Simulation summary

Within r²SCAN, LiEuCo4P4 (space group P4/mmm) is found to have a local magnetic moment on Eu of 6.73 Bohr magnetons and a local magnetic moment on Co of 0.37 Bohr magnetons. K2SrNpS4 (space group P2/m, no. 10) was studied in r2SCAN+rVV10, where its local magnetic moment on Np equals 2.94 Bohr magnetons. Within r²SCAN, SrSc2In2 (space group P4/mbm) is found to have a local magnetic moment on Sc of 0.29 Bohr magnetons. TaFe4Pt (space group F-43m, no. 216) was studied in r²SCAN, where its local magnetic moment on Ta equals -0.64 Bohr magnetons, its local magnetic moment on Fe equals 2.56 Bohr magnetons and its local magnetic moment on Pt equals 0.25 Bohr magnetons. SrMg2RhGa (space group P4/mmm, no. 123) was studied in r²SCAN, where its local magnetic moment on Sr equals 0.07 Bohr magnetons and its local magnetic moment on Rh equals 0.09 Bohr magnetons. Ag7FeF12 (space group R-3, no. 148) was studied in r2SCAN+U, where its local magnetic moment on Fe equals 4.07 Bohr magnetons. Within r²SCAN, HfCoAs2 (space group P4/nmm) is found to have a local magnetic moment on Co of 1.03 Bohr magnetons. Within r²SCAN, Ba2RhPt4Sb3 (space group P-4m2, no. 115) is found to have a local magnetic moment on Rh of 0.92 Bohr magnetons.